First-principles data

double perovskite Sr$_2$CoTeO$_6$, Sb atom occupying a Co lattice site (SbCo), 1/4 substitution by PBEsol → calculated gap between filled and empty levels 0.000 eV
Ta-V-Mn compound TaV$_2$Mn$_3$ (P4/mmm), (101) facet, d$_{slab}$ = 8.3 Å by HSE06 → density of states within about 0.2 eV of the Fermi level 0.438 states/eV per atom
GeBi$_4$STe$_6$ (P$\bar{3}$m1), Se atom occupying a Te lattice site (SeTe) (site 3 of 3), 1/18 substitution by vdW-DF-cx (remark: doubtful: it includes the strain energy of another functional's geometry) → substitution energy -0.22 eV
tetragonal zircon BiVO$_4$, Ca atom occupying a Bi lattice site (Ca$_{\mathrm{Bi}}$), 1/6 substitution by HSE06 → calculated widest gap near the Fermi level 3.393 eV, calculated gap between filled and empty levels 0.000 eV
Zr2Al (Cmcm) by HSE06 → density of states within about 0.4 eV of the Fermi level 0.700 states/eV per atom
Sc-Co-Al compound Sc$_2$Co$_3$Al (P6$_3$/mmc), (10$\bar{1}$0) facet, d$_{slab}$ = 8.7 Å by r2SCAN (remark: doubtful) → density of states within about 0.2 eV of the Fermi level 0.760 states/eV per atom, spin polarisation near the Fermi level -23.09 %
Cs$_3$HSe$_2$O$_8$ phase III, P atom occupying an O lattice site (PO) (site 2 of 3), 12.5% P substitution by HSE06 → calculated widest gap near the Fermi level 2.450 eV, calculated gap between filled and empty levels 2.450 eV, net spin moment of the cell 1 μB
SnGeTe$_2$ (Fdd2), neutral Sn-on-Ge antisite defect (SnGe), vs. pure elements, 32 atoms/cell by MACE-MPA-0 (machine-learned potential) → formation energy -0.36 eV